Calculated properties

crystal & case & theory & remark & result \\
\hline
a-InGaZnO$_{4}$ & O atom (bonded to 1 In, 1 Ga and 1 Zn; 3.55 Å from the defect) at interstitial H (charge -1; as H on metal; nearest metals In at 1.8 Å, In at 1.8 Å, Ga at 2.7 Å, Ga at 3.1 Å and In at 3.2 Å) & DFT-r2SCAN & such values missed their lab check; a learned potential made the glass; usually not the lowest form at this charge & NQCC C_Q for ¹⁷O 3.54 MHz; η (EFG) 0.44 \\
amorphous mixed oxide of indium, gallium and zinc in the atomic proportions 3:1:1 & O atom (bonded to 2 In, 1 Ga and 1 Zn; 3.31 Å from the defect) at interstitial H (charge -1; as a hydroxyl; nearest metals Zn at 2.3 Å, Zn at 2.5 Å, In at 2.5 Å, In at 2.8 Å and Ga at 3.0 Å) & DFT-r2SCAN & such values missed their lab check; a learned potential made the glass; metals trap two of the electrons, and in HSE06 such forms are almost never as stable as charge +1; includes a lasting rearrangement of the glass & NQCC C_Q for ¹⁷O 2.56 MHz; η (EFG) 0.65 \\
amorphous ternary oxide containing indium and zinc in a mole ratio of 1 to 2 & O atom (bonded to 1 In and 3 Zn at 1.93 to 2.16 Å), non-defective cell, melt-quench realization 1 & LAK on r²SCAN geometries & such values missed their lab check; a learned potential made the glass & NQCC C_Q for ¹⁷O -2.15 MHz \\
amorphous ternary oxide containing indium and zinc in a mole ratio of 1 to 1 & O atom (bonded to 4 Zn; 3.92 Å from the defect) at an O vacancy holding one H (charge +1; as H on metal; the missing O was bonded to 1 In and 3 Zn; nearest metals Zn at 1.7 Å, In at 2.2 Å, Zn at 2.4 Å, Zn at 2.5 Å and In at 3.3 Å) & DFT-r2SCAN & such values missed their lab check; a learned potential made the glass & NQCC C_Q for ¹⁷O 2.09 MHz; η (EFG) 0.37 \\
a-In$_{2}$O$_{3}$ & O atom (bonded to 4 In; 3.30 Å from the defect) at an O vacancy holding one H (charge -1; as H on metal; the missing O was bonded to 3 In; nearest metals In at 1.8 Å, In at 1.9 Å, In at 2.2 Å, In at 3.5 Å and In at 3.5 Å) & HSE06 on r²SCAN geometries & such values missed their lab check; a learned potential made the glass; it may ionize in a larger cell; metals trap two of the electrons, and in HSE06 such forms are almost never as stable as charge +1 & NQCC C_Q for ¹⁷O 2.69 MHz \\
amorphous ternary oxide containing indium and gallium in a mole ratio of 1 to 5 & O atom (bonded to 1 In and 2 Ga; 2.53 Å from the defect) at an O vacancy holding one H (charge -1; as H on metal; the missing O was bonded to 1 In and 3 Ga; nearest metals Ga at 1.5 Å, Ga at 2.1 Å, Ga at 2.1 Å, In at 2.3 Å and In at 3.5 Å) & HSE06 on r²SCAN geometries & such values missed their lab check; a learned potential made the glass; metals trap two of the electrons, and in HSE06 such forms are almost never as stable as charge +1 & NQCC C_Q for ¹⁷O 4.78 MHz \\
amorphous ternary oxide containing indium and gallium in a mole ratio of 1 to 2 & O atom (bonded to 2 In and 2 Ga; 3.72 Å from the defect) at interstitial H (charge -1; as H on metal; nearest metals In at 1.9 Å, In at 1.9 Å, Ga at 2.7 Å, Ga at 2.8 Å and Ga at 3.3 Å) & LAK on r²SCAN geometries & such values missed their lab check; a learned potential made the glass; usually not the lowest form at this charge; the sign means little, as η is near 1 & NQCC C_Q for ¹⁷O -2.87 MHz \\
amorphous ternary oxide containing indium and gallium in a mole ratio of 1 to 1 & O atom (bonded to 1 In and 2 Ga; 3.75 Å from the defect) at an O vacancy holding one H (charge -1; as H on metal; the missing O was bonded to 4 In; nearest metals In at 2.1 Å, In at 2.3 Å, In at 2.3 Å, In at 2.6 Å and Ga at 3.1 Å) & LAK on r²SCAN geometries & such values missed their lab check; a learned potential made the glass; it may ionize in a larger cell; metals trap two of the electrons, and in HSE06 such forms are almost never as stable as charge +1 & NQCC C_Q for ¹⁷O 4.82 MHz \\
a-Ga$_{2}$O$_{3}$ & O atom (bonded to 3 Ga; 3.12 Å from the defect) at interstitial H (charge +1; as a hydroxyl; nearest metals Ga at 2.4 Å, Ga at 2.5 Å, Ga at 2.8 Å, Ga at 3.3 Å and Ga at 3.3 Å) & HSE06 on r²SCAN geometries & such values missed their lab check; a learned potential made the glass; includes a lasting rearrangement of the glass & NQCC C_Q for ¹⁷O 5.71 MHz \\
amorphous ternary oxide containing indium and gallium in a mole ratio of 3 to 1 & O atom (bonded to 3 In and 1 Ga at 2.02 to 2.36 Å), non-defective cell, melt-quench realization 1 & HSE06 on r²SCAN geometries & such values missed their lab check; a learned potential made the glass & NQCC C_Q for ¹⁷O -2.58 MHz \\
amorphous ternary oxide containing indium and zinc in a mole ratio of 5 to 1 & O atom (bonded to 4 In; 3.50 Å from the defect) at interstitial H (charge -1; as a hydroxyl; nearest metals In at 2.6 Å, In at 2.7 Å, In at 2.8 Å, In at 2.9 Å and In at 2.9 Å) & DFT-r2SCAN & such values missed their lab check; a learned potential made the glass; it may ionize in a larger cell; metals trap two of the electrons, and in HSE06 such forms are almost never as stable as charge +1; includes a lasting rearrangement of the glass & NQCC C_Q for ¹⁷O -2.48 MHz; η (EFG) 0.40 \\
amorphous mixed oxide of indium, gallium and zinc in the atomic proportions 2:1:1 & O atom (bonded to 2 In and 1 Ga; 3.52 Å from the defect) at interstitial H (charge +1; as a hydroxyl; nearest metals Ga at 2.5 Å, In at 2.7 Å, In at 3.0 Å, In at 3.3 Å and Zn at 3.5 Å) & DFT-r2SCAN & such values missed their lab check; a learned potential made the glass & NQCC C_Q for ¹⁷O 4.41 MHz; η (EFG) 0.59 \\
amorphous mixed oxide of indium, gallium and zinc in the atomic proportions 2:1:2 & O atom (bonded to 3 In; 1.67 Å from the defect) at interstitial H (charge -1; as a hydroxyl; nearest metals In at 2.6 Å, Zn at 2.7 Å, In at 2.7 Å, In at 2.7 Å and In at 2.8 Å) & LAK on r²SCAN geometries & such values missed their lab check; a learned potential made the glass; it may ionize in a larger cell; metals trap two of the electrons, and in HSE06 such forms are almost never as stable as charge +1; includes a lasting rearrangement of the glass & NQCC C_Q for ¹⁷O 4.04 MHz \\
amorphous ternary oxide containing indium and gallium in a mole ratio of 2 to 1 & O atom (bonded to 3 In and 1 Ga; 3.04 Å from the defect) at an O vacancy (charge +2; the missing O was bonded to 1 In and 2 Ga; nearest metals Ga at 2.1 Å, In at 2.4 Å, Ga at 2.6 Å, In at 3.3 Å and In at 3.3 Å) & DFT-r2SCAN & such values missed their lab check; a learned potential made the glass; the sign means little, as η is near 1 & NQCC C_Q for ¹⁷O -2.32 MHz; η (EFG) 0.94 \\
amorphous In-Ga-Zn oxide (In:Ga:Zn = 5:1:3) & O atom (bonded to 3 In at 2.03 to 2.11 Å), defect-free, quenched sample 4 & r²SCAN with semicore states & such values missed their lab check; a learned potential made the glass & NQCC C_Q for ¹⁷O 5.86 MHz \\
amorphous ternary oxide containing gallium and zinc in a mole ratio of 1 to 2 & O atom (bonded to 1 Ga and 3 Zn; 2.86 Å from the defect) at an O vacancy (charge 0; the missing O was bonded to 1 Ga and 2 Zn; nearest metals Ga at 1.5 Å, Zn at 1.6 Å, Zn at 2.0 Å, Ga at 3.1 Å and Zn at 3.6 Å) & DFT-r2SCAN & such values missed their lab check; a learned potential made the glass & NQCC C_Q for ¹⁷O -2.21 MHz; η (EFG) 0.57 \\